Simulation summary

excess Zn atom in non-crystalline La₂O₃, q = +2 e, averaged over the simulation cells by r2SCAN+rVV10 on r2SCAN geometries (remark: not checked against measurements; a learned potential made the glass) -> overall barrier to travel 10 Å from the most stable position 2.11 eV
an extra Mo atom in amorphous Hf2Si2O5N2, charge 0, mean over cells by PBEsol on r2SCAN geometries (remark: not checked against measurements; a learned potential made the glass) -> overall barrier to travel 10 Å from the most stable position 2.76 eV
an extra Ni atom in amorphous Zr2Al2O7, charge 0, mean over cells by PBEsol on r2SCAN geometries (remark: not checked against measurements; a learned potential made the glass; charge or spin leaves the guest in some cells; an electronic state is unsure) -> overall barrier to travel 10 Å from the most stable position 1.66 eV
excess Ag atom in non-crystalline In₂O₃, q = +1 e, averaged over the simulation cells by r2SCAN+rVV10 on r2SCAN geometries (remark: not checked against measurements; a learned potential made the glass; a lower path may be missing) -> overall barrier to travel 10 Å from the most stable position 1.76 eV
excess Co atom in non-crystalline LaAlO₃, q = +2 e, averaged over the simulation cells by r2SCAN meta-GGA (remark: not checked against measurements; a learned potential made the glass; a lower path may be missing) -> overall barrier to travel 10 Å from the most stable position 2.42 eV
excess Ta atom in non-crystalline In₂O₃, q = +5 e, averaged over the simulation cells by DD-PBE0 on r2SCAN geometries (remark: not checked against measurements; a learned potential made the glass; a saddle is unconfirmed; a lower path may be missing) -> overall barrier to travel 10 Å from the most stable position 7.40 eV
excess Mo atom in non-crystalline CaMgSi₂O₆, q = 0 e, averaged over the simulation cells by PBEsol on r2SCAN geometries (remark: not checked against measurements; a learned potential made the glass) -> overall barrier to travel 10 Å from the most stable position 3.33 eV
excess Mg atom in non-crystalline WO₃, q = +2 e, averaged over the simulation cells by HSE06 on r2SCAN geometries (remark: not checked against measurements; a learned potential made the glass; a saddle is unconfirmed) -> overall barrier to travel 10 Å from the most stable position 2.00 eV
excess In atom in non-crystalline TiO₂, q = +3 e, averaged over the simulation cells by HSE06 on r2SCAN geometries (remark: not checked against measurements; a learned potential made the glass; a lower path may be missing) -> overall barrier to travel 10 Å from the most stable position 3.04 eV
additional yttrium atom in an amorphous SiOCN matrix containing 11% hydrogen, q = +1 e, averaged over the simulation cells by r2SCAN meta-GGA (remark: not checked against measurements; the glass is a bond-switching model; an electronic state is unsure; a lower path may be missing) -> overall barrier to travel 10 Å from the most stable position 3.34 eV
isolated Ni atom dissolved interstitially in an amorphous Si-rich SiN:H dielectric (H atomic fraction 13%), q = 0 e, averaged over the simulation cells by r2SCAN+rVV10 on r2SCAN geometries (remark: not checked against measurements; the glass is a bond-switching model) -> overall barrier to travel 10 Å from the most stable position 2.14 eV
an extra La atom in amorphous Ga2O3, charge +3, mean over cells by r2SCAN+rVV10 on r2SCAN geometries (remark: not checked against measurements; a learned potential made the glass) -> overall barrier to travel 10 Å from the most stable position 3.72 eV
interstitial Sc in 42% H a-SiC:H, q = +1 e, averaged over the simulation cells by PBEsol on r2SCAN geometries (remark: not checked against measurements; the glass is a bond-switching model; a lower path may be missing) -> overall barrier to travel 10 Å from the most stable position 2.77 eV
excess Ca atom in non-crystalline TiO₂, q = +2 e, averaged over the simulation cells by DD-PBE0 on r2SCAN geometries (remark: not checked against measurements; a learned potential made the glass; a lower path may be missing) -> overall barrier to travel 10 Å from the most stable position 2.86 eV
an extra Sr atom in amorphous AlN, charge +2, mean over cells by PBEsol on r2SCAN geometries (remark: not checked against measurements; a learned potential made the glass; a lower path may be missing) -> overall barrier to travel 10 Å from the most stable position 4.30 eV
an extra Ag atom in hydrogenated amorphous silicon carbonitride (SiCN:H) with 39% H, charge +1, mean over cells by HSE06 on r2SCAN geometries (remark: not checked against measurements; the glass is a bond-switching model) -> overall barrier to travel 10 Å from the most stable position 1.11 eV
one W interstitial in porous carbon-doped oxide (SiCOH) with a methyl-to-Si ratio of 2/3, q = +1 e, averaged over the simulation cells by PBEsol on r2SCAN geometries (remark: not checked against measurements; the glass is a bond-switching model; a saddle is unconfirmed; an electronic state is unsure; a lower path may be missing) -> overall barrier to travel 10 Å from the most stable position 2.46 eV
an extra Co atom in amorphous SiOₓ with x = 1.75, charge 0, mean over cells by PBEsol on r2SCAN geometries (remark: not checked against measurements; the glass is a bond-switching model; an electronic state is unsure) -> overall barrier to travel 10 Å from the most stable position 1.77 eV
excess Ti atom in non-crystalline Si₄O₅N₂, q = +1 e, averaged over the simulation cells by DD-PBE0 on r2SCAN geometries (remark: not checked against measurements; a learned potential made the glass; an electronic state is unsure; a saddle is unconfirmed) -> overall barrier to travel 10 Å from the most stable position 2.47 eV
excess Mg atom in non-crystalline SnO₂, q = +2 e, averaged over the simulation cells by r2SCAN+rVV10 on r2SCAN geometries (remark: not checked against measurements; a learned potential made the glass) -> overall barrier to travel 10 Å from the most stable position 2.83 eV
one Ir interstitial in carbon-doped oxide (SiCOH) with a methyl-to-Si ratio of 1/3, q = +1 e, averaged over the simulation cells by r2SCAN meta-GGA (remark: not checked against measurements; the glass is a bond-switching model; a saddle is unconfirmed; a lower path may be missing; an electronic state is unsure) -> overall barrier to travel 10 Å from the most stable position 4.25 eV
Mo_i in CDO (SiCOH), CH3/Si = 2/3, q = +1 e, averaged over the simulation cells by r2SCAN meta-GGA (remark: not checked against measurements; the glass is a bond-switching model; a lower path may be missing) -> overall barrier to travel 10 Å from the most stable position 1.74 eV
an extra Sn atom in amorphous TiO2, charge +4, mean over cells by DD-PBE0 on r2SCAN geometries (remark: not checked against measurements; a learned potential made the glass; a lower path may be missing) -> overall barrier to travel 10 Å from the most stable position 3.00 eV
extra Ca atom in amorphous phosphosilicate with eight Si per P, q = 0 e, averaged over the simulation cells by PBEsol on r2SCAN geometries (remark: not checked against measurements; the glass is a bond-switching model; a saddle is unconfirmed; a lower path may be missing) -> overall barrier to travel 10 Å from the most stable position 2.46 eV
added Sr atom in a-SiN:H (H content 20 at.%), q = 0 e, averaged over the simulation cells by r2SCAN meta-GGA (remark: not checked against measurements; the glass is a bond-switching model; a lower path may be missing; the guest binds to a flaw of the glass in some cells) -> overall barrier to travel 10 Å from the most stable position 3.28 eV
excess Ru atom in non-crystalline Y₂O₃, q = +2 e, averaged over the simulation cells by PBEsol on r2SCAN geometries (remark: not checked against measurements; a learned potential made the glass; may be too low, as a lower state was found; a lower path may be missing) -> overall barrier to travel 10 Å from the most stable position 3.28 eV
excess Rh atom in non-crystalline TeO₂, q = +1 e, averaged over the simulation cells by HSE06 on r2SCAN geometries (remark: not checked against measurements; a learned potential made the glass; a lower path may be missing) -> overall barrier to travel 10 Å from the most stable position 2.54 eV
excess Rh atom in non-crystalline LaAlO₃, q = +1 e, averaged over the simulation cells by DD-PBE0 on r2SCAN geometries (remark: not checked against measurements; a learned potential made the glass) -> overall barrier to travel 10 Å from the most stable position 2.90 eV
an extra Y atom in amorphous In2O3, charge +3, mean over cells by HSE06 on r2SCAN geometries (remark: not checked against measurements; a learned potential made the glass) -> overall barrier to travel 10 Å from the most stable position 3.76 eV
excess Nb atom in non-crystalline InGaZnO₄, q = +5 e, averaged over the simulation cells by HSE06 on r2SCAN geometries (remark: not checked against measurements; a learned potential made the glass; a saddle is unconfirmed; a lower path may be missing) -> overall barrier to travel 10 Å from the most stable position 5.34 eV
excess In atom in non-crystalline Zn₂SiO₄, q = +3 e, averaged over the simulation cells by r2SCAN+rVV10 on r2SCAN geometries (remark: not checked against measurements; a learned potential made the glass; a lower path may be missing) -> overall barrier to travel 10 Å from the most stable position 3.07 eV
added Ag atom in a-SiN:H (H content 20 at.%), q = +1 e, averaged over the simulation cells by r2SCAN meta-GGA (remark: not checked against measurements; the glass is a bond-switching model; the guest binds to a flaw of the glass in some cells) -> overall barrier to travel 10 Å from the most stable position 1.12 eV